{"compound": "beta-GaS", "method": "r2SCAN+rVV10", "mean Bader charge (Ga) [e]": 0.88, "mean Bader charge (S) [e]": -0.88}
{"compound": "Ti2NiZn", "space_group": "P4/mmm", "method": "r2SCAN", "mean Bader charge (Ti) [e]": 1.20, "mean Bader charge (Ni) [e]": -1.38, "mean Bader charge (Zn) [e]": -1.02}
{"compound": "C14H19NO2", "space_group": "P21", "method": "r2SCAN+rVV10", "mean Bader charge (C) [e]": 0.15, "mean Bader charge (H) [e]": 0.09, "mean Bader charge (O) [e]": -1.23, "mean Bader charge (N) [e]": -1.35}
{"compound": "C3 Nb2 Sn3 V4", "space_group": "C2/c", "method": "r2SCAN", "mean Bader charge (Nb) [e]": 1.34, "mean Bader charge (V) [e]": 1.21, "mean Bader charge (Sn) [e]": -0.64, "mean Bader charge (C) [e]": -1.87}